Calculated properties

RPBE//rev-vdW-DF2 gives OOH on Ru(0001) with 3.1 Me-amd nm⁻² preadsorbed (1.59 nm² cell, Me-amd: N,N'-dimethylacetamidinate) (remark: the same calculation in rev-vdW-DF2 missed its lab check on clean surfaces; an adsorbed state may be short-lived; a bond is so stretched that an adsorbate may be little more than its pieces; includes a transfer of charge that depends on the cell, and is probably overstated; the clean surface was searched harder than the layer; the clean surface's cell may differ in width) a ΔΔE_ads vs. clean surface (positive = weaker binding) of 0.69 eV. optB88-vdW//rev-vdW-DF2 predicts that SiH2CH3 on NiSi(111) (Ni/Si termination) precovered by N,N′-diisopropylacetamidinate at 1.3 per nm² (1.54 nm² cell, iPr-amd: N,N'-diisopropylacetamidinate) (remark: the same calculation in rev-vdW-DF2 missed its lab check on clean surfaces; the clean surface's cell may differ in width) has a ΔΔE_ads vs. clean surface (positive = weaker binding) of 0.11 eV. RPBE//rev-vdW-DF2 gives Ni(CH2CHCH2)Cp adsorbed on Al/Ni-terminated NiAl(110) precovered with 12.8 Al per nm² (lateral cell area: 0.94 nm²) (remark: the same calculation in rev-vdW-DF2 missed its lab check on clean surfaces; it binds differently on the clean surface) a ΔΔE_ads vs. clean surface (positive = weaker binding) of -0.78 eV. rev-vdW-DF2 gives Ni(CO)4 on Cl-precovered (3.8 nm⁻²) Ni-terminated δ-Ni2Si(100), b<a<c (lateral cell area: 1.05 nm²) (remark: this method missed its lab check on clean surfaces; the layer rearranges into a higher form than its reference, and a lower one may exist; it may split as it lands; an adsorbed state may be short-lived) a ΔΔE_ads vs. clean surface (positive = weaker binding) of 0.13 eV. rev-vdW-DF2 predicts that CH3CH(CH3)OH on Rh(111) with 2.5 Me-amd nm⁻² preadsorbed (1.57 nm² cell, Me-amd: N,N'-dimethylacetamidinate) (remark: this method missed its lab check on clean surfaces; the clean surface's cell may differ in width; it binds differently on the clean surface) has a ΔΔE_ads vs. clean surface (positive = weaker binding) of -0.01 eV. optB88-vdW//rev-vdW-DF2 gives Mo(CH2CHCH2)Cp(CO)2 adsorbed on Mo(321) precovered with 10.8 NH per nm² (1.67 nm² cell) (remark: the same calculation in rev-vdW-DF2 missed its lab check on clean surfaces; an adsorbed state may be short-lived; it may split as it lands; an adsorbate's ring lies on the surface, and has nearly left its metal; it binds differently on the clean surface) a ΔΔE_ads vs. clean surface (positive = weaker binding) of 4.32 eV. r2SCAN+rVV10//rev-vdW-DF2 gives CH3CH(CH3)OH adsorbed on Ir(111) precovered with 1.9 (EtCp) per nm² (1.61 nm² cell) (remark: the same calculation in rev-vdW-DF2 missed its lab check on clean surfaces; the clean surface's cell may differ in width; it binds differently on the clean surface) a ΔΔE_ads vs. clean surface (positive = weaker binding) of 0.23 eV. optB88-vdW//rev-vdW-DF2 predicts that the SiHI2 adsorbate on a tetragonal MoSi2(112) slab with Si termination and a pre-existing Cl adlayer of 8.1 atoms nm⁻² (lateral cell area: 1.24 nm²) (remark: the same calculation in rev-vdW-DF2 missed its lab check on clean surfaces; the surface itself rearranges; the layer rearranges into a higher form than its reference, and a lower one may exist; an adsorbed state may be short-lived; the layer has a lower arrangement that the search missed; may include a further rebuilding of the surface) has a ΔΔE_ads vs. clean surface (positive = weaker binding) of 1.66 eV.